DFT results

KPtIO6 (space group P312) by r²SCAN => E_form -0.78 eV per atom
C₂₆H₁₈N₆PtS₄ (space group P1̄, No. 2) by r2SCAN+rVV10 => E_form 0.08 eV per atom
Sn₁₂PtPd₆ (space group R3̄, No. 148) by r²SCAN => E_form -0.32 eV per atom
USr₃O₆ (space group P2₁/c, No. 14) by r²SCAN => E_form -3.35 eV per atom; vs experimental value: USr3O6 (P21): formation enthalpy -3263.5 kJ/mol (single crystal, 298.15 K, solution calorimetry)